Simulation summary

compound	symmetry	case	method	remark	result
one tantalum atom adsorbed on a 1T-phase PtSe2 monolayer	-	including any reaction with the surface	HSE06+D3(BJ)//r²SCAN+rVV10	the same calculation in r2SCAN+rVV10 missed its lab check; an atom lies within the surface; it reacts with the surface, and a lower structure may well be missing	Eb = E_slab + E_atom − E_slab+atom 7.37 eV
an adlayer of NH2 on Co/Si-terminated CoSi(100)	-	1.17 nm² cell	RPBE//rev-vdW-DF2	not checked against measurements	mean formation energy per adsorbate at 0.9 per nm², against NH3(g) and H2(g) -0.54 eV; mean formation energy per adsorbate at 3.4 per nm², against NH3(g) and H2(g) -0.41 eV; mean formation energy per adsorbate at 5.1 per nm², against NH3(g) and H2(g) -0.32 eV; mean formation energy per adsorbate at 6.8 per nm², against NH3(g) and H2(g) -0.08 eV
SiHI3 adsorbed on Ni-terminated δ-Ni2Si(100) (axes b < a < c)	-	-	rev-vdW-DF2	this method missed its lab check on binding energies; some starts fell apart, so it may be short-lived	Gibbs adsorption energy within the harmonic approximation at 200 °C and 10 Pa -1.11 eV; Gibbs adsorption energy within the harmonic approximation at 300 °C and 10 Pa -0.85 eV; Gibbs adsorption energy within the harmonic approximation at 400 °C and 10 Pa -0.58 eV
the gas-phase dissociation SnCl3(NCO)⁻ → SnCl3⁻ + NCO	-	-	ωB97M-V//ωB97X-D3(BJ)	not checked against measurements	D(0 K) 1.90 eV
transfer of one H atom from adsorbed cyclo[CCHCHCHCH] to the surface, giving cyclo[CCCHCHCH]*, on the aluminum-terminated (100) facet of RuAl	-	-	harmonic transition-state theory on r²SCAN+rVV10//rev-vdW-DF2	the same calculation in rev-vdW-DF2 missed its lab check on barriers	log10(k1/s⁻¹), forward step, T = 200 °C -2.9; log10(k1/s⁻¹), forward step, T = 300 °C -0.2; log10(k1/s⁻¹), forward step, T = 400 °C 1.7; log10 of the reverse rate coefficient in s⁻¹ per surface site at 300 °C, for unit coverages of the reacting species -0.5
IrAl	Pm-3m	free-standing [111] NW (diameter 1.56 nm), 74 atoms per repeat, as Al37Ir37	RPBE on rescaled r²SCAN geometries	not checked against measurements	energy per atom relative to the bulk crystal at 0 K 0.437 eV per atom; excess energy normalized by the nominal surface area at 0 K 1.99 J m-2
gaseous IrFCl	-	name: chlorofluoroiridium	ωB97M-V//ωB97X-D3(BJ)	-	cation relaxation energy (E_relaxed − E_neutral geometry) -0.05 eV; E(anion, optimized) − E(anion, neutral geometry) -0.05 eV
amorphous In-Ga-Zn-O (In:Ga:Zn = 1:2:1)	-	Zn atom (bonded to 5 O; 2.48 Å from the defect) at interstitial H (charge -1; as a hydroxyl; nearest metals Ga at 2.4 Å, Zn at 2.5 Å, Zn at 2.5 Å, In at 2.6 Å and Ga at 2.8 Å)	LAK on r²SCAN geometries	such values missed their lab check; a learned potential made the glass; metals trap two of the electrons, and in HSE06 such forms are almost never as stable as charge +1; the sign means little, as η is near 1	⁶⁷Zn NQCC (C_Q) -22.4 MHz
gas-phase ligand exchange between BCl3 and SiH3N(CH3)2 to form BCl2N(CH3)2 and SiH3Cl	-	-	CCSD(T)//ωB97X-D3(BJ)	not checked against measurements	enthalpy of reaction at 298 K -109.0 kJ mol⁻¹
amorphous In-Ga-Zn-O (In:Ga:Zn = 5:1:3)	-	Zn atom (neighbours O at 2.04, 2.05, 2.05, 2.07 and 2.23 Å; nearest metal In at 3.20 Å), defect-free, quenched sample 2	r²SCAN ΔSCF	not checked against measurements; a learned potential made the glass	Zn 2p XPS binding energy shift vs. the mean over Zn atoms in the defect-free film -0.27 eV
(0001) face of beta-Si3N4 bearing 6.0 NH2 and 6.0 NH species per square nanometre	-	N atom (in C4H12HfN2; bonded to 2 C and Hf; one of 2 alike) of the adsorbed product of the step N-H* + N-Hf(NMe2)3* → (N)2Hf(NMe2)2* + HNMe2 (earlier: Hf(NMe2)4 binds at N-H and loses NMe2 as HNMe2), coverage 0.67 per nm²	HSE06 ΔSCF on r²SCAN+rVV10 geometries	not checked against measurements; the product may have lower forms	N 1s ΔBE (ref.: N bound to 2 C and 1 Hf in gaseous Hf[N(CH3)2]4) -1.36 eV
gaseous RuOI2	-	name: diiodooxoruthenium	r²SCAN-D4//ωB97X-D3(BJ)	not checked against measurements; probably a little low, as the bonds to iodine come out too short	VDE (anion) 2.87 eV
Cl atom loss from gaseous SiF2ClI to form SiF2I	-	-	B2GP-PLYP-D3(BJ)//ωB97X-D3(BJ)	not checked against measurements	bond dissociation energy at 0 K 4.69 eV
a-Al2O3 on monolayer MoS2	-	Al atom (bonded to 4 O at 1.72 to 1.81 Å; 1.9 Å into the amorphous Al2O3 from the interface) in a stack	HSE06 on HSE06+D3(BJ) geometries	one small model of the interface	IAO-derived net atomic charge q(Al) in the ground state 1.37 e
gaseous BFCl⁻	-	singlet, anion of: chlorofluoroboron	ωB97X-D3(BJ)	-	E_ZPE 0.110 eV
Mg	I4/mmm	r2SCAN structure	PBEsol + Boltzmann transport with a constant mean free path	the same calculation in r2SCAN missed its lab check; in the main functional it relaxed into a higher symmetry; the lattice has imaginary phonons at 295 K in one or more functionals	effective carrier density derived from the magnitude of the averaged Hall coefficient at 295 K 16.4 ×10²² cm⁻³; μ_Hall/ℓ (T = 295 K, MFP ℓ in nm) 0.497 cm²/Vs
freestanding WSe2 monolayer with adsorbed H2	-	coverage 0.66 per nm², intact	r²SCAN+rVV10	-	substrate deformation energy E_def,sub 0.00 eV; deformation energy of the adsorbate 0.00 eV; interaction energy of the deformed adsorbate and surface -0.03 eV; Ec^nl contribution to E_ads -0.03 eV; zero-point vibrational energy difference upon adsorption 0.02 eV; maximum harmonic frequency of the adsorbate 4403 1/cm
gaseous GeF3	-	name: trifluorogermyl radical	ωB97M-V without VV10//ωB97X-D3(BJ)	-	μ 2.24 D
surface reaction CH2CH_ads → CH2_ads + CH_ads on TaSi2(10-12), Si termination	-	-	harmonic transition-state theory on r²SCAN+rVV10//rev-vdW-DF2	the same calculation in rev-vdW-DF2 missed its lab check on barriers	log10(k1/s⁻¹), forward step, T = 200 °C 4.4; log10(k1/s⁻¹), forward step, T = 300 °C 5.9; log10(k1/s⁻¹), forward step, T = 400 °C 7.0
w-Al0.75Sc0.25N with mutually compensating cation and nitrogen vacancies (4.17% and 4.17% of the respective sublattices)	-	stress-free, one quasi-random Al34Sc12N46 cell	DFT (PBEsol)	-	a-axis lattice constant 3.255 angstrom; cell parameter c 4.920 angstrom
HfZrO4	Pc	Ge on Hf's site, polar orthorhombic phase, Hf and Zr in alternate (001) planes, charge -1, spin 1/2, about C1 symmetry, nucleus: O with 1 Ge at 1.85 Å and 2 Zr at 2.06 to 2.21 Å, 1.85 Å from the atom with the most spin	r²SCAN on HSE06 geometries	this charge is never the stable one	¹⁷O quadrupole coupling constant -4.24 MHz; ∫(ρ↑ − ρ↓) dV over the atom's Voronoi cell 0.042 electrons
InAs:Bi (F-43m, [Bi] = 1.1×10²¹ cm⁻³, 6.25% of the As sublattice)	-	periodic array of neutral dopants, at the undoped r2SCAN+rVV10 lattice, no spin-orbit coupling	TASK on r²SCAN geometries	not checked against measurements	change in VBM energy due to doping, with the host atom cores as reference 0.133 eV; remaining spectral weight at the top of the valence band 93 %; projection of the VBM state onto Bi 12 %; energy shift of the bottom of the conduction band on doping, with the cores of the host atoms lined up 0.038 eV; unfolded weight at the conduction band edge Ec 98 %; fraction of the conduction band edge state on bismuth 2.6 %
a regular In-O bond near the interface of amorphous Al2O3 on amorphous InGaZn4O7	-	2.0 Å into the amorphous InGaZn4O7 from interface 2, total charge 0, reaction: among the atoms of In-O + HF, a step that breaks In-O, Zn-F, Zn-O, Zn-O, O-H and Al-O and forms In-F, Zn-O, Zn-O, Zn-F, O-Al, Al-O and O-H	r²SCAN + transition-state theory with a kT/h prefactor	one path at one site in one model; a more direct path may be much lower; not checked against measurements	log₁₀ of the forward reaction rate (s⁻¹) including zero-point energy at 125 °C 8.0; log₁₀ of the forward reaction rate (s⁻¹) including zero-point energy at 400 °C 10.2; common logarithm of the zero-point-corrected back-reaction rate in s⁻¹ at 125 °C 1.4; common logarithm of the zero-point-corrected back-reaction rate in s⁻¹ at 400 °C 6.3
non-crystalline InGaZnO4	-	O atom (bonded to 1 In and 3 Zn; 3.11 Å from the defect) at interstitial H (charge -1; as H on metal; nearest metals In at 1.9 Å, Ga at 2.0 Å, Zn at 2.6 Å, Ga at 3.1 Å and Zn at 3.4 Å)	DFT (r2SCAN)	such values missed their lab check; a learned potential made the glass; usually not the lowest form at this charge	nuclear quadrupole coupling constant C_Q of ¹⁷O 3.22 MHz; asymmetry parameter η of the electric field gradient tensor 0.16